DFT results

ωB97M-V//ωB97X-D3(BJ) gives gaseous WCl5(NEt2) (name: pentachloro(diethylamido)tungsten) a ΔE_relax (anion, neutral geometry → anion geometry) of -0.20 eV.